Calculated properties

Within r2SCAN meta-GGA, Al3 As1 Ga1 N3 (Cm, no. 8) (at 2 GPa) is found to have a DOS near E_F (about ±0.2 eV) of 0.068 states/eV per atom.

LaRu2Ge2 (I4/mmm) was studied in DFT (PBEsol), where its DOS near E_F (about ±0.2 eV) equals 0.470 states/eV per atom, its direction-averaged Drude plasma frequency equals 4.145 eV, its Drude ħω_p (ab-plane component) equals 3.255 eV, its intraband plasma energy for polarisation parallel to the c axis equals 5.509 eV, its (ρλ)_avg over directions equals 16.10 10⁻¹⁶ Ω m² and its basal-plane ρλ equals 24.93 10⁻¹⁶ Ω m².

Se1 Te1 Zn2 (R-3m, no. 166) was studied in HSE06 hybrid DFT, where its DOS near E_F (about ±0.2 eV) equals 0.205 states/eV per atom.

Within DFT-LDA, Al1 Cu2 Pt1 (F-43m, no. 216) is found to have a DOS near E_F (about ±0.2 eV) of 0.309 states/eV per atom and a Fermi-surface average of v_F of 10.32 10⁵ m/s.